r2SCAN predicts that NdRh3B2 (space group P6/mmm) has a real relative permittivity (n² − k²) at 633 nm of -3.6 and an imaginary part of the dielectric function at 633 nm of 17.

r2SCAN predicts that Pd3Ag5 (space group Cmmm) has a real relative permittivity (n² − k²) at 633 nm of -5.6 and an imaginary part of the dielectric function at 633 nm of 13.

r2SCAN+rVV10 predicts that Eu3TaAs3O (space group Pnma) has a real relative permittivity (n² − k²) at 633 nm of 8.6 and an imaginary part of the dielectric function at 633 nm of 5.8.

r2SCAN gives Al<sub>2</sub>BaCu<sub>3</sub> (space group Cmcm) a real relative permittivity (n² − k²) at 633 nm of -1.5 and an imaginary part of the dielectric function at 633 nm of 19.

r2SCAN predicts that Al<sub>2</sub>Sc (space group Cmmm) has a real relative permittivity (n² − k²) at 633 nm of -5.7 and an imaginary part of the dielectric function at 633 nm of 23.

r2SCAN gives CaSrZn (space group P4/nmm) a real relative permittivity (n² − k²) at 633 nm of -11 and an imaginary part of the dielectric function at 633 nm of 7.2.

r2SCAN predicts that AlCa<sub>2</sub>Cu<sub>7</sub> (space group P-4m2) has a real relative permittivity (n² − k²) at 633 nm of -14 and an imaginary part of the dielectric function at 633 nm of 8.1.

r2SCAN predicts that GdPt<sub>2</sub>Sn (space group P6<sub>3</sub>/mmc) has a real relative permittivity (n² − k²) at 633 nm of -2.0 and an imaginary part of the dielectric function at 633 nm of 10.